{"compound": "CdZn3Se4", "space_group": "Cm", "system": "Al substituting for Zn (site 1 of 3), 1 in 12", "method": "DFT (LDA)", "remark": "doubtful: it includes the strain energy of another functional's geometry", "ΔE_sub [eV]": 0.60}
{"compound": "IrRhZnSi", "space_group": "F-43m", "system": "(110) surface, 4.2 Å film", "method": "BEEF-vdW", "remark": "doubtful", "average DOS within approximately ±0.2 eV of the Fermi level [states/eV per atom]": 0.569}
{"compound": "SnPbTe₂", "space_group": "P2₁/m", "method": "hybrid DFT (HSE06)", "theoretical bandgap [eV]": 0.62}
{"compound": "Au3Te6BrCl2", "space_group": "P1", "method": "rVV10", "mean nearest-neighbour distance of Br [angstrom]": 3.006}
{"compound": "Ga₂Ti₃N", "space_group": "P4₁32", "method": "hybrid DFT (HSE06)", "average DOS within approximately ±0.4 eV of the Fermi level [states/eV per atom]": 0.475}
{"compound": "RhZrMg", "space_group": "P4/nmm", "system": "(100)-oriented surface, t_film = 6.5 Å", "method": "DFT (r2SCAN)", "average DOS within approximately ±0.2 eV of the Fermi level [states/eV per atom]": 0.619}
{"compound": "ordered Rh₇Si₀.₅Ge₀.₅", "space_group": "Fmm2", "method": "DFT (r2SCAN)", "heat of formation [eV atom⁻¹]": -0.12}
{"compound": "YC", "space_group": "C2/m", "system": "(010)-oriented surface, t_film = 8.7 Å", "method": "DFT (r2SCAN)", "average DOS within approximately ±0.2 eV of the Fermi level [states/eV per atom]": 0.733}
{"compound": "Pt₂Si", "space_group": "I4/mmm", "system": "Mn(Pt) center, 1-in-16 replacement", "method": "DFT (r2SCAN)", "ΔE_sub [eV]": 1.26}
{"compound": "ordered HfS₁.₂Se₀.₈", "space_group": "C2/m", "system": "2D sheet, thickness 1 layer", "method": "r²SCAN+D3(BJ)", "CBM depth below vacuum [eV]": 4.99}
{"compound": "3R beta-CuCNS", "system": "Br(S) center, 1-in-8 replacement", "method": "DFT (PBEsol)", "ΔE_sub [eV]": 3.06}
{"compound": "In₂Ga₆As₂Bi₅Sb", "space_group": "Fmm2", "method": "PET-OMAD-S (machine-learned potential)", "Hill-averaged shear modulus GH [GPa]": 18.99, "isotropic Young's modulus in the Voigt–Reuss–Hill (VRH) scheme [GPa]": 49.72, "maximum zone-centre vibrational frequency of the computational cell [cm^-1]": 212.6, "energy of mixing ΔE_mix (reference states: InGa₃AsSb₃ and InGa₃AsBi₃, both in space group Pmm2) [meV/atom]": 3.337, "Poisson's ratio (Hill)": 0.309, "aggregate compressional wave velocity VP [km s⁻¹]": 3.196}
{"compound": "NpSb₂", "space_group": "Cmce", "system": "(110)-oriented surface, t_film = 8.6 Å", "method": "DFT (PBEsol)", "average DOS within approximately ±0.4 eV of the Fermi level [states/eV per atom]": 2.423, "spin polarization near the Fermi level [%]": 81.62, "maximum site-projected spin moment [μ_B]": 3.696}
{"compound": "Sn₃PtRh₂La₃", "space_group": "P6̄2m", "system": "(101̄0)-oriented surface, t_film = 6.5 Å", "method": "DFT (r2SCAN)", "avg. NN distance rNN [angstrom]": 2.809, "distance between the top and bottom atomic planes of the slab [angstrom]": 5.180, "min. internuclear distance [angstrom]": 2.660}
{"compound": "NbCo3", "space_group": "R-3m", "system": "(0001) surface, 8.2 Å film", "method": "DFT (PBEsol)", "average DOS within approximately ±0.2 eV of the Fermi level [states/eV per atom]": 0.920, "spin polarization near the Fermi level [%]": -74.34, "maximum site-projected spin moment [μ_B]": 1.077}
{"compound": "Rh4ScSn7", "space_group": "Amm2", "system": "far pair", "method": "optPBE-vdW", "average DOS within approximately ±0.4 eV of the Fermi level [states/eV per atom]": 0.437}